Cr-Ni-Zn compound CrNi<sub>12</sub>Zn<sub>3</sub> in P4/mmm
functional: r2SCAN
chromium 3d occupation number per atom: 5.1
Cr 3d-band center vs. E<sub>F</sub> (occupied states): -2.59 eV
nickel 3d occupation number per atom: 8.9
Ni 3d-band center vs. E<sub>F</sub> (occupied states): -1.98 eV
zinc 3d occupation number per atom: 10
Zn 3d-band center vs. E<sub>F</sub> (occupied states): -7.26 eV

Ti-Pt-Zn compound Ti<sub>11</sub>Pt<sub>4</sub>Zn<sub>9</sub> in Cmmm
functional: r2SCAN
N_3d(E<sub>F</sub>) of Ti in states/(eV·Ti atom): 0.72
N_5d(E<sub>F</sub>) of Pt in states/(eV·Pt atom): 0.19
N_3d(E<sub>F</sub>) of Zn in states/(eV·Zn atom): 0.010

Ba3ZnGa2 in Cmmm
functional: r2SCAN
C<sub>abs</sub>/V of a small sphere in water (400–700 nm): 34 μm²/μm³
C<sub>abs</sub>/V of a small sphere in water (700–1350 nm): 6.0 μm²/μm³

rubidium actinium zirconium sulfide (Rb<sub>2</sub>Ac<sub>2</sub>ZrS<sub>6</sub>) in C2/m
functional: r2SCAN+rVV10
rubidium 4p occupation number per atom: 6.0
centre of gravity of the occupied Rb 4p states with respect to the top of the valence band: -9.91 eV
actinium 6d occupation number per atom: 1.8
actinium 5f occupation number per atom: 0.5
centre of gravity of the occupied Ac 5f states with respect to the top of the valence band: -2.17 eV
zirconium 4d occupation number per atom: 2.5

lead tin bromide (Pb<sub>3</sub>SnBr<sub>8</sub>) in R-3m
functional: r2SCAN shifted to the HSE06 gap + spin-orbit coupling
ordinary-ray index of refraction at a wavelength of 589 nm: 2.45
refractive index along the c axis at 589 nm: 2.33

InCrO3 in Pnma
functional: HSE06
calculated minimum direct band gap: 3.34 eV

tantalum niobium boride (Ta<sub>2</sub>NbB<sub>2</sub>) in P4/mbm
functional: r2SCAN
(ρλ)_max (worst transport axis): 17.8 ×10⁻¹⁶ Ω m²

barium strontium zinc phosphide (Ba<sub>2</sub>SrZn<sub>2</sub>P<sub>4</sub>) in C2/m
functional: r2SCAN+rVV10
elastic modulus c<sub>46</sub>: 11.6 GPa

ordered Hf<sub>0.5</sub>Ti<sub>0.5</sub>Ni<sub>2</sub> in F-43m
functional: r2SCAN
real part ε<sub>1</sub> of the complex permittivity for 633 nm light: -15
absorptive part ε<sub>2</sub> of the complex permittivity for 633 nm light: 28

Ti-Ni-Pt compound Ti<sub>3</sub>NiPt<sub>2</sub> in Cmmm
functional: r2SCAN
d ln μ/d ln V of the magnetic moment μ: 0.89
bulk modulus under hydrostatic loading: 192 GPa

ordered In<sub>0.875</sub>Al<sub>0.125</sub>As in F-43m
functional: r2SCAN+rVV10
pressure coefficient of the band gap dE_g/dP: 92.1 meV/GPa
calculated derivative of the band gap with respect to ln V: -5.72 eV
bulk modulus under hydrostatic loading: 62.2 GPa

GdNi5Si3 in Pnma
functional: r2SCAN
silicon 3p occupation number per atom: 3.1
Si 3p-band center vs. E<sub>F</sub> (occupied states): -4.11 eV

Y2AlSn2 in Immm
functional: r2SCAN
imaginary dielectric function ε<sub>2</sub> (interband only) at 0.5 eV: 28
imaginary dielectric function ε<sub>2</sub> (interband only) at 0.75 eV: 20
imaginary dielectric function ε<sub>2</sub> (interband only) at 1 eV: 20
imaginary dielectric function ε<sub>2</sub> (interband only) at 1.25 eV: 20
imaginary dielectric function ε<sub>2</sub> (interband only) at 1.5 eV: 19
imaginary dielectric function ε<sub>2</sub> (interband only) at 2 eV: 15

La2Nb2O5S2 in I4/mmm
functional: r2SCAN
d ln μ/d ln V of the magnetic moment μ: 0.48
bulk modulus under hydrostatic loading: 129 GPa

ScMn3C2 in Amm2
functional: r2SCAN
C<sub>abs</sub>/V of a small sphere in water (400–700 nm): 14 μm²/μm³
C<sub>abs</sub>/V of a small sphere in water (700–1350 nm): 4.8 μm²/μm³

LaNiPRhSb in P4/nmm
functional: r2SCAN
volume per atom: 18.6 A^3/atom